Computed values

At the optB88-vdW//rev-vdW-DF2 level, Ir(CO)₂(a) → Ir(CO)(a) + CO(a) on the iridium (211) surface (remark: the same calculation in rev-vdW-DF2 missed its lab check) shows an activation barrier relative to the adsorbed reactant of 0.06 eV.
At the r²SCAN+rVV10 level, the removal of one surface atom as NH3(g) on HF/GaN(101̄0) (9.1 molecules nm⁻² adsorbed on the clean surface) (surface area of 0.99 nm² per cell) (remark: not checked against measurements; a rebuilt layer, which a real surface needn't reach; an upper bound) shows a removal energy at the easiest site found, with any ligands taken from the surface of 1.97 eV.
At the LAK on r²SCAN geometries level, an O atom (neighbours Ga at 1.84 Å (which has 3 O), Ga at 1.87 Å (4 O), In at 2.34 Å (5 O); 2.59 Å from the defect) at an O vacancy holding two H (charge 0; as two H on metals; the missing O was bonded to 2 In, 1 Ga and 1 Zn; nearest metals In at 2.0 Å, Ga at 2.3 Å, In at 2.5 Å, Zn at 2.5 Å and Zn at 3.4 Å) in amorphous InGaZnO4 of low density (4.75 g/cm³) (remark: such values missed their lab check; a learned potential made the glass) shows an electric quadrupole coupling constant C_Q of the O-17 nucleus of 4.90 MHz and an EFG tensor asymmetry of 0.38.
According to ωB97M-V//ωB97X-D3(BJ), gaseous AlBr3(CO) (name: tribromo(carbonyl)aluminium) (remark: not checked against measurements) has a vertical ionization energy of 10.52 eV, an adiabatic ionization energy of 9.98 eV, a vertical first electron affinity of 0.49 eV, an AEA of 1.67 eV and a VDE of the anion of 2.81 eV.
At the transition-state theory on r²SCAN+rVV10 level, the reaction TiCl4 → TiCl4* (between the inhibitors) at a full inhibitor layer of acetylacetone (enol) (bound by Hacac → C5H7O2* + ½ H2; 3.4 per nm²), less one molecule per cell, on clean TiN(100) (surface cell area 1.78 nm², p = 10 Pa) (remark: not checked against measurements; from a constrained structure, not a true saddle; the adsorbed precursor is ionized, so this holds only at about one per cell; the product can fall back, so it assumes a further step that takes 1 s; the top may be a constrained point on the way into the layer; with estimated vibrations) shows a log₁₀ of the net reaction rate per surface site (s⁻¹) at 150 °C, side reactions ignored of 4.3, a log₁₀ of the net reaction rate per surface site (s⁻¹) at 250 °C, side reactions ignored of 4.2 and a log₁₀ of the net reaction rate per surface site (s⁻¹) at 350 °C, side reactions ignored of 3.3.
At the harmonic transition-state theory on optB88-vdW//rev-vdW-DF2 level, the reaction SiIOC(CH3)(CHC(CH3)(O))* → acac* + SiI* on Co/Si-terminated CoSi(100) (acac: acetylacetonate) (remark: the same calculation in rev-vdW-DF2 missed its lab check on barriers; close to its periodic image, so may depend on the cell's size; the saddle has no imaginary mode on a rigid slab; the barrier may be too low, as DFT didn't follow the whole path) shows a decadic logarithm of the forward rate coefficient in s⁻¹ at 200 °C of 3.2, a decadic logarithm of the forward rate coefficient in s⁻¹ at 300 °C of 4.9 and a decadic logarithm of the forward rate coefficient in s⁻¹ at 400 °C of 6.1.
According to PBEsol, the asymmetric 54.0° grain boundary (-2 -11 8)/(-4 -1 2) (Σ63) in bcc Mo (remark: not checked against measurements) has a γGB of 1.95 J m⁻².
At the HISS level, V_O with added F near the a-SiO₂/a-InGaZnO₄ interface (model 2) (6.6 Å from interface 1 on the amorphous InGaZnO₄ side) (remark: one site in one model; shallow levels aren't counted) shows a stable charge state across the a-InGaZnO₄ band gap of 1 e.
At the r²SCAN on HSE06 geometries level, an interstitial titanium atom in 4H-SiC (4H polytype, charge +3, spin 1/2, about Cs symmetry, nucleus: Si with 4 C at 1.77 to 2.04 Å and 1 Ti at 2.31 Å, 2.31 Å from the atom with the most spin, mean of 2 alike) (remark: a mean over unlike nuclei or directions) shows a net unpaired spin inside the atomic Voronoi polyhedron of 0.014 electrons.
According to ωB97M-V//ωB97X-D3(BJ), gaseous CF2=CH (name: 2,2-difluorovinyl radical) has an AEA of 1.95 eV.
According to ωB97M-V//ωB97X-D3(BJ), gas-phase SiH₄ activation by RhCl₃ through oxidative addition to yield RhH(SiH₃)Cl₃ has a κ_Eckart (highest TS, 100 °C) of 1, a κ_Eckart (highest TS, 200 °C) of 1, a κ_Eckart (highest TS, 300 °C) of 1 and a κ_Eckart (highest TS, 400 °C) of 1.
According to r²SCAN+rVV10, a 5-layer stack of BN in Ab Ba Ac Cb Bc stacking (registry given bottom first, anions in caps) (remark: not checked against measurements) has an energy of the top of the valence band measured from the vacuum level on the upper side, at 0.95 of the distance from Γ to K of -5.845 eV, a VBM weight on layer 1 from the bottom of 61 %, a VBM weight on layer 2 from the bottom of 38 %, a VBM weight on layer 3 from the bottom of 1 %, a VBM weight on layer 4 from the bottom of 0.00 % and a VBM weight on layer 5 from the bottom of 0.00 %.
According to DD-r²SCAN, a vacancy of Al in alpha-Al2O3 [R-3c] (net spin 2 μB at charge -1 and 1 μB at charge -2, in a metastable form at charge -1) (remark: such values missed their lab check) has a vertical transition energy for radiative electron capture, initial charge state -1 of 5.72 eV, a vertical photoionization energy for electron emission from charge state -2 of 9.02 eV, a vertical photoluminescence energy for hole capture at charge -2 of 1.13 eV and a vertical photoionization energy for hole emission from charge state -1 of 4.43 eV.
According to HSE06-D3(BJ)//r²SCAN+rVV10 with a ωB97M-V cluster correction, the reaction H2(g) + F* → H* + HF(g) (exchange with a surface group; the two bonds swap partners) at a surface Si atom on F-passivated Si(111) (A = 1.15 nm² per surface cell) (remark: not checked against measurements) has an adsorption energy before reaction, E(adsorbed) − E(separated) of -0.04 eV, an energy of the separated products relative to the separated reactants of 0.84 eV, an E_rxn with the gaseous product still adsorbed, relative to the separated reactants of 0.67 eV and a desorption energy of the volatile product of 0.17 eV.
At the transition-state theory on PBE0-D3(BJ) level, the gas-phase reaction TaCl5 + H2O → TaCl4(OH) + HCl (remark: not checked against measurements; the barrier from the reactants' complex may be much higher) shows a log10(k′/s⁻¹), with k′ the pseudo-first-order rate constant at 100 Pa co-reactant and 200 °C of 2.1, a log10(k′/s⁻¹), with k′ the pseudo-first-order rate constant at 100 Pa co-reactant and 300 °C of 2.3 and a log10(k′/s⁻¹), with k′ the pseudo-first-order rate constant at 100 Pa co-reactant and 400 °C of 2.4.
At the DD-RSH-CAM + a hydrogenic model with r²SCAN's band mass level, chlorine substituting for sulfur in Ge₄Se₃S [P1̄, #2] (alloy with ordered site occupancies) (remark: this method missed its lab check) shows a (+/0) defect level above the top of the valence band of 1.40 eV and a (+/0) defect level below the bottom of the conduction band of 0.01 eV.
At the LAK on r²SCAN geometries level, an In atom (bonded to 6 O at 2.14 to 2.30 Å) in amorphous In-Ga-Zn-O (In:Ga:Zn = 3:1:1) (undefected host, quenched structure no. 2) (remark: such values missed their lab check, which had only other elements; a learned potential made the glass) shows a QCC C_Q for In-115 of 161 MHz.
At the rev-vdW-DF2 level, Al₃Ni [Pnma, #62] shows a mean atomic volume of 14.6 A^3/atom.
According to r2SCAN, a Si dangling bond (backed by three Si) with added NH2 near the interface of HfO2 on Si(001) (interface 1 (HfO₂ on the upper Si(001) face), 0.6 Å into the Si) (remark: one site in one model; the site was built around H, so may be tight; a lower structure may be missing; the passivant also bonds to other atoms; not checked against measurements) has a passivation reaction energy (negative if exothermic) exchanging atoms with N2 molecules and H2 molecules (Fermi level at mid-gap of Si) of -1.75 eV and a reaction energy for passivation by NH₃ with release of 1/2 H₂ (EF at Si mid-gap, negative = exothermic) of -0.76 eV.
At the r²SCAN+rVV10 level, the band of the bend of OH bonded to Si (the highest in wavenumber of 3 such; one mode per cell) at the reacting site after the step O-H* + SiH3(NiPr2) → O-SiH3* + HNiPr2 on amorphous SiO2 with 4.1 OH per nm² (1.5 nm² cell) (remark: such values missed their lab check in r2SCAN+rVV10; one small patch, and a learned potential made the glass; the product may have lower forms) shows a harmonic vibrational wavenumber ν̃ of 1135 cm-1 and a harmonic frequency of the deuterated isotopologue (D replacing H) of 848 cm-1.
According to r²SCAN+rVV10, initially bare anatase TiO2(101), after adsorbing 1.7 HF per nm² (1.16 nm² cell) has a mean QTAIM (Bader) atomic charge in the starting surface, surface Ti subsequently bonded to 1 added F of 2.29 e, a mean atoms-in-molecules (AIM) Bader charge after the modification for surface Ti having 1 added F in its coordination shell of 2.42 e, a dbb(Ti–O), mean over intact back bonds, before modification, surface Ti bonded to 1 added F of 1.912 Å and an average length of the unbroken Ti–O back bonds after surface modification, for surface Ti atoms with 1 added F attached of 1.979 Å.
At the rev-vdW-DF2 on r²SCAN+rVV10 geometries level, the reaction Si-N + H2 → Si-H + H-N of one molecule with one Si-N bond in non-crystalline SiCN hydrogenated to 39 at.% H (cell formula Si₃₆N₂₂C₂₈H₅₄) (attack at Si bearing 1 N and 3 C, one 1.77 Å bond chosen as representative, leaving N attached to 3 Si with its other bonds 113° and 119° from it) (remark: not checked against measurements; the glass is a bond-switching model) shows a reactant complex energy with respect to the isolated molecule and the empty glass of -0.11 eV.
According to transition-state theory on optB88-vdW//r²SCAN+rVV10, the reaction [C5H4N]* + Hf(NMe2)4 → NMe2* + [C5H4N]Hf(NMe2)3* (Hf(NMe2)4 = tetrakis(dimethylamido)hafnium) at a full inhibitor layer of pyridine (bound by pyridine → C5H4N* + ½ H2; 4.7 per nm²) on bare W(110) (1.48 nm² cell, gas at 10 Pa) (remark: not checked against measurements; from a constrained structure, not a true saddle; the final products' energy is unknown; with estimated vibrations) has a log₁₀ of the net reaction rate per surface site (s⁻¹) at 150 °C, side reactions ignored of -54.1, a log₁₀ of the net reaction rate per surface site (s⁻¹) at 250 °C, side reactions ignored of -45.1 and a log₁₀ of the net reaction rate per surface site (s⁻¹) at 350 °C, side reactions ignored of -38.9.
At the PBE0-D3(BJ)//ωB97X-D3(BJ) level, dissociative electron ionisation of an isolated BCl(OH)₂ molecule giving neutral B(OH)₂, Cl⁺ and 2 outgoing electrons (remark: not checked against measurements) shows a 0 K thermochemical limit for the reaction of 18.12 eV.